Calculated properties

cubic Ni2InSn (Fm-3m, cubic)
functional: optB88-vdW
volume: 16.1 Å³ per atom

orthorhombic PdNiSi2 (Pmc21, orthorhombic)
functional: PET-OMat-S (machine-learned potential)
volume: 13.5 Å³ per atom

trigonal zinc silicon nitride (P3m1, trigonal), at 3 GPa
functional: DFT-PBE
volume: 10.6 Å³ per atom

tetragonal TaSi5Ge6 (P-4m2, tetragonal), at 4 GPa
functional: DFT-PBEsol
volume: 20.8 Å³ per atom